monoclinic InAsSe [P2₁/m]
functional: r2SCAN+rVV10
theoretical density: 5.47 g cm⁻³
signed distance to the hull of all other phases (positive above): 50 meV atom⁻¹
cohesive energy E_c: 3.21 eV/atom
density of states at the Fermi level: 0.01 per eV per atom

monoclinic TiAl₄O₈ [C2/m]
functional: r2SCANh
calculated direct gap E_g^dir: 3.89 eV
theoretical density: 3.59 g cm⁻³
signed distance to the hull of all other phases (positive above): 23 meV atom⁻¹

Ni4V2O9 [P-3c1]
functional: Boltzmann equation in r2SCAN+U
remark: without scattering by spins
r2SCAN+U Boltzmann-transport phonon thermal conductivity anisotropy factor (highest/lowest direction) at T = 300 K: 1.07
lattice thermal conductivity along the least conductive direction at 300 K (BTE, r2SCAN+U): 5.95 W/mK
r2SCAN+U BTE lattice thermal conductivity κ_lat at 300 K, averaged over x, y and z: 6.22 W/mK
orientationally averaged lattice contribution to the thermal conductivity for a crystallite size of 20 nm at 300 K (DFT+U, r2SCAN functional): 2.87 W/mK

Co5Ga [C2/m]
functional: DFT (r2SCAN)
current spin polarization P (majority minus minority): 69 %
lowest Drude plasma frequency in any crystal direction: 5.10 eV
ω_p (maximum over directions): 5.95 eV
ρ_0λ: 9.2 10⁻¹⁶ Ω m²
resistivity times electron mean free path along the axis where the product is smallest: 7.5 10⁻¹⁶ Ω m²
highest ρλ among the transport axes: 11.7 10⁻¹⁶ Ω m²

monoclinic Sn₆S₅(131) surface [C2/m]
functional: r2SCAN+rVV10
specific surface energy: 0.25 J/m^2

Na6TeO6 [R-3]
functional: DD-r2SCANH with spin-orbit coupling
DD-r²SCANH direct–fundamental gap difference E_g,dir − E_g: 0.13 eV

alpha-AlLi₅O₄
functional: DFT (r2SCAN)
magnetization M: 0.00 μ_B/atom

monoclinic Cd₃PI₃ [Pm]
functional: DFT (r2SCAN)
magnetization M: 0.00 μ_B/atom

tetragonal Ga₄Na [I4/mmm]
functional: Meep, on r2SCAN
wire grid polarizer contrast ratio at 193 nm: 5.0 dB
193 nm transmittance as a wire-grid polarizer: 27 %

AlB2-type ScB₂ [P6/mmm]
functional: r2SCAN, for the best-conducting or the mean polarisation
interband onset energy (interband ε₂ = 1, best-conducting or average polarisation): 1.24 eV
E_pl of the lowest plasmon mode (best-conducting or average polarization): 1.40 eV

AlTaO4 [C2/m]
functional: DFT (PBEsol)
calculated E_g: 4.13 eV

rhombohedral InBi₃O₆ [R3̄]
functional: MPB, on r2SCAN with the gap of HSE06
min. wavelength for anomalous dispersion (negative β_2) in a waveguide: 740 nm

orthorhombic Ca₂SiO₄ [Imma]
functional: hybrid DFT (HSE06)
calculated E_g: 5.60 eV

CdAsP [I212121]
functional: DFT (r2SCAN)
largest principal value of the r2SCAN BTE lattice thermal conductivity tensor at 300 K: 5.55 W/mK

defect chalcopyrite In₂HgTe₄ [I4̄]
functional: Boltzmann equation in r2SCAN+rVV10
ratio of coherence conductivity κ_c to total lattice thermal conductivity κ_L at 300 K (BTE with the r2SCAN functional): 2.76 %
ratio of maximum to minimum directional lattice thermal conductivity at 300 K from the Boltzmann transport equation with the r2SCAN functional: 1.06
300 K lattice thermal conductivity (LTC) in the lowest-κ direction from r2SCAN Boltzmann transport calculations: 1.45 W/mK
⟨Γ/ω⟩ (phonon BTE, r2SCAN, 300 K): 1.58 %
mean κ_lat at T = 300 K obtained by solving the phonon Boltzmann equation with r2SCAN force constants: 1.51 W/mK

hexagonal Ca₃SiO₅ [P6₃mc]
functional: DFT (r2SCAN)
theoretical density: 3.10 g cm⁻³
signed distance to the hull of all other phases (positive above): 28 meV atom⁻¹
cohesive energy E_c: 6.07 eV/atom
experimental value: Ca3SiO5 (hexagonal, R3m): density 3.224 g/cm³